Simulation summary

At the mBEEF level, BaNa₂SiSe₄ (space group I-42m) shows an average electron effective mass of 0.47 mₑ.